Pd₇Cd in Fm3̄m (-2.4% uniaxial strain along [110]) was studied in GFN1-xTB (tight binding), where its lowest optical-branch frequency at the BZ center (negative for an imaginary mode) equals 65.05 cm^-1.
In₄TeSe₂S in Pm was studied in HSE06+D3(BJ), where its lowest optical-branch frequency at the BZ center (negative for an imaginary mode) equals 40.13 cm^-1.
cubic calcium metasilicate perovskite in Pm3̄m was studied in optPBE-vdW, where its lowest optical-branch frequency at the BZ center (negative for an imaginary mode) equals 221.4 cm^-1.
Within DFT (r2SCAN), Rh5Ge3 in Cmmm (on the lattice of Rh5Sn3) is found to have a lowest optical-branch frequency at the BZ center (negative for an imaginary mode) of -90.45 cm^-1.
Within GFN1-xTB (tight binding), Al₆P₂As₃Sb in P4̄m2 is found to have a lowest optical-branch frequency at the BZ center (negative for an imaginary mode) of -35.92 cm^-1.
Within DFT (r2SCAN), AgHg₂InS₄ in I4̄2m is found to have a lowest optical-branch frequency at the BZ center (negative for an imaginary mode) of 25.14 cm^-1.
YSeI in Pmmn was studied in r2SCAN+D3(BJ), where its lowest optical-branch frequency at the BZ center (negative for an imaginary mode) equals 41.80 cm^-1.
Sn₃SiGe₄ in Pmm2 (at 3 GPa) was studied in DFT (r2SCAN), where its lowest optical-branch frequency at the BZ center (negative for an imaginary mode) equals 36.74 cm^-1.
AlGa₃N₄ in Pmm2 was studied in DFT (PBEsol), where its lowest optical-branch frequency at the BZ center (negative for an imaginary mode) equals 146.8 cm^-1, its average high-frequency dielectric constant equals 5.570 and its orientationally averaged refractive index in the long-wavelength limit equals 2.360.
KLuO₂ in P6₃/mmc was studied in r2SCAN+D3(BJ)-ATM, where its lowest optical-branch frequency at the BZ center (negative for an imaginary mode) equals 43.41 cm^-1, its average high-frequency dielectric constant equals 3.441, its orientationally averaged refractive index in the long-wavelength limit equals 1.855 and its refractive index difference ne − no equals -0.140.
Rh3Ge2 in P-3m1 was studied in PET-MAD-S 1.6 (machine-learned potential), where its lowest optical-branch frequency at the BZ center (negative for an imaginary mode) equals 128.2 cm^-1.
Within rev-vdW-DF2, trinickel silicide in Pm3̄m (+2% uniaxial strain along [110]) is found to have a lowest optical-branch frequency at the BZ center (negative for an imaginary mode) of 184.8 cm^-1.